{"compound": "the reaction CCHCHC(O)CHC* → CHCHC* + CCHCO* on Ru(10-15)", "method": "RPBE//rev-vdW-DF2", "activation barrier from the adsorbed reactant [eV]": 0.35}
{"compound": "the reaction CHCHO* → HCO* + CH* on Pt(111)", "method": "RPBE//rev-vdW-DF2", "activation barrier from the adsorbed reactant [eV]": 0.92}
{"compound": "bond scission of adsorbed CH3CHO that gives CH3CO* and H* on copper (111)", "method": "RPBE//rev-vdW-DF2", "remark": "the reactant is unbound in this method, so this means little", "activation barrier from the adsorbed reactant [eV]": 1.12}
{"compound": "SiBrCH3* → CH3* + SiBr* on Si-terminated TaSi2(10-12)", "method": "rev-vdW-DF2", "remark": "this method missed its lab check; a lower path, on which other bonds change too, may exist", "activation barrier from the adsorbed reactant [eV]": 1.30}
{"compound": "*Ti(NH3)Br → *Ti(NH2)Br + *H on the N/Ti-terminated TiN(100) facet", "method": "rev-vdW-DF2", "remark": "this method missed its lab check", "activation barrier from the adsorbed reactant [eV]": 0.39}
{"compound": "the reaction Al(CH3CH(CH2)CH3)(Me-amd)* → Al(Me-amd)* + CH3CH(CH2)CH3* on Al/Ir-terminated IrAl(110)", "system": "Me-amd: N,N'-dimethylacetamidinate", "method": "RPBE//rev-vdW-DF2", "activation barrier from the adsorbed reactant [eV]": 0.80}
{"compound": "the reaction Al(CH3CH(CH2)CH3)2(acac)* → Al(CH3CH(CH2)CH3)(acac)* + CH3CH(CH2)CH3* on Al-terminated RuAl(100)", "system": "acac: acetylacetonate", "method": "r²SCAN+rVV10//rev-vdW-DF2", "remark": "the same calculation in rev-vdW-DF2 missed its lab check", "activation barrier from the adsorbed reactant [eV]": 0.82, "energy of the transition state relative to the gas-phase reactant [eV]": -2.09}
{"compound": "the reaction Si3H8* → SiH3SiHSiH3* + H* on Ru/Si-terminated CsCl-type RuSi(110) precovered with 1.2 dmbd per nm²", "system": "1.7 nm² cell, dmbd: 2,3-dimethylbutadiene", "method": "rev-vdW-DF2", "remark": "this method missed its lab check on clean surfaces' barriers; an adsorbate has partly split; it may split as it lands; the surface itself rearranges", "activation barrier from the adsorbed reactant [eV]": 0.77}
{"compound": "reaction MoHCp2* → MoH(Cp)* + (Cp)* on Mo(111)", "method": "rev-vdW-DF2", "remark": "this method missed its lab check; the barrier may be too low, as DFT didn't follow the whole path; the barrier may be far too high, as the path may not begin at the reactant's lowest pose", "activation barrier from the adsorbed reactant [eV]": 0.68}
{"compound": "cleavage of hydrogen from surface-bound CH3NH2, with CH2NH2 and H both staying adsorbed, on tetragonal MoSi2(112) terminated by silicon", "method": "rev-vdW-DF2", "remark": "this method missed its lab check; the barrier may be too low, as DFT didn't follow the whole path", "activation barrier from the adsorbed reactant [eV]": 1.69, "energy of the transition state relative to the gas-phase reactant [eV]": 0.43}
{"compound": "transfer of one Cl atom from SiCl3N(C(CH3)(NCH(CH3)2))(CH(CH3)2)* to the Si-terminated NiSi2(111) surface, leaving SiCl2N(C(CH3)(NCH(CH3)2))(CH(CH3)2)*", "method": "optB88-vdW//rev-vdW-DF2", "remark": "the same calculation in rev-vdW-DF2 missed its lab check; a lower, chelated state may have been missed; the saddle is mainly another motion than the bond's breaking", "activation barrier from the adsorbed reactant [eV]": 0.73}
{"compound": "CHOH(ads) → CH(ads) + OH(ads) on Rh(211)", "method": "r²SCAN+rVV10//rev-vdW-DF2", "remark": "the same calculation in rev-vdW-DF2 missed its lab check; the slab's lower magnetic state isn't used", "activation barrier from the adsorbed reactant [eV]": 0.92}
{"compound": "elementary step (CH3)3CNH* → (CH3)3CN* + H* on β-Mo2N(001) (Mo/N termination)", "method": "RPBE//rev-vdW-DF2", "activation barrier from the adsorbed reactant [eV]": 1.02}
{"compound": "AlH(CH3)Cl* → AlH(CH3)* + Cl* on the Al-terminated θ-CuAl2(001) surface", "method": "r²SCAN+rVV10//rev-vdW-DF2", "remark": "the same calculation in rev-vdW-DF2 missed its lab check", "activation barrier from the adsorbed reactant [eV]": 0.37, "energy of the transition state relative to the gas-phase reactant [eV]": -1.58}
{"compound": "bond scission of adsorbed SiHF3 that gives SiHF2* and F* on iridium (211)", "method": "r²SCAN+rVV10//rev-vdW-DF2", "remark": "the same calculation in rev-vdW-DF2 missed its lab check; it probably has a faster way to split; DFT didn't follow the whole path", "activation barrier from the adsorbed reactant [eV]": 0.67, "energy of the transition state relative to the gas-phase reactant [eV]": 0.27}
{"compound": "loss of one H atom from adsorbed SiH2Cl to the surface, forming SiHCl* and H*, on Si-terminated TiSi2 (C54) (111)", "method": "rev-vdW-DF2", "remark": "this method missed its lab check", "activation barrier from the adsorbed reactant [eV]": 0.21}
{"compound": "the reaction SiI2CH2CHCH2* → CH2CHCH2* + SiI2* on Co/Si-terminated CoSi(100)", "method": "rev-vdW-DF2", "remark": "this method missed its lab check; a pose with a barely broken bond is lower; close to its periodic image, so may depend on the cell's size", "activation barrier from the adsorbed reactant [eV]": 0.72}
{"compound": "reaction Ni(iPr-amd)2* → Ni(iPr-amd)* + iPr-amd* on Ni-terminated δ-Ni2Si(100) (axes b < a < c)", "system": "iPr-amd: N,N'-diisopropylacetamidinate", "method": "optB88-vdW//rev-vdW-DF2", "remark": "the same calculation in rev-vdW-DF2 missed its lab check; DFT didn't follow the whole path", "activation barrier from the adsorbed reactant [eV]": 0.59, "energy of the transition state relative to the gas-phase reactant [eV]": -2.82}
{"compound": "MoCl2* → MoCl* + Cl* on the Si-terminated Mo3Si(110) surface", "method": "RPBE//rev-vdW-DF2", "activation barrier from the adsorbed reactant [eV]": 0.15}
{"compound": "reaction Al(CH3)(Cp)* → Al(Cp)* + CH3* on Al/Sc-terminated Al3Sc(111)", "method": "RPBE//rev-vdW-DF2", "activation barrier from the adsorbed reactant [eV]": 0.61}
{"compound": "elementary step *Ti(CH3CH(CH3)O)4 → *Ti(CH3CH(CH3)O)3 + *CH3CH(CH3)O over the Al-terminated Al3Ti (110) facet", "method": "rev-vdW-DF2", "remark": "this method missed its lab check", "activation barrier from the adsorbed reactant [eV]": 0.76, "energy of the transition state relative to the gas-phase reactant [eV]": -2.44}
{"compound": "AlHBr2* → AlHBr* + Br* on the Al-terminated Al3Ta(110) surface", "method": "RPBE//rev-vdW-DF2", "activation barrier from the adsorbed reactant [eV]": 0.54, "energy of the transition state relative to the gas-phase reactant [eV]": -1.06}
{"compound": "bond scission of adsorbed NHN that gives N2* and H* on nickel (111)", "method": "rev-vdW-DF2", "remark": "this method missed its lab check", "activation barrier from the adsorbed reactant [eV]": 0.70}
{"compound": "SiHCl* → SiH* + Cl* on the Si-terminated NbSi2(10-12) surface", "method": "optB88-vdW//rev-vdW-DF2", "remark": "the same calculation in rev-vdW-DF2 missed its lab check; the saddle is mainly another motion than the bond's breaking", "activation barrier from the adsorbed reactant [eV]": 0.33}